Calculated properties

- a shorted capacitor of polar (Pca21) Hf0.5Zr0.5O2 (001) on Ti-ended TiN(111) and under RuAl(110), 8 cation planes thick, ordered alloy, rock-salt TiN and CsCl-type RuAl strained to fit the film, abrupt single-domain model, polarization counted from cubic fluorite, polarized away from the top interface, at the interface that the polarization points toward: r2SCAN+rVV10 (remark: not checked against measurements; the film became distorted at an interface; the film reconstructed here) interfacial O–Ti contact density (O in the film, Ti in the electrode) 22.7 per nm², minimum O(film)–Ti(electrode) interatomic distance d_min 2.08 Å, average O(film)–Ti(electrode) contact distance 2.18 Å, interfacial Hf–Ti contact density (Hf in the film, Ti in the electrode) 12.6 per nm², minimum Hf(film)–Ti(electrode) interatomic distance d_min 2.87 Å, average Hf(film)–Ti(electrode) contact distance 3.28 Å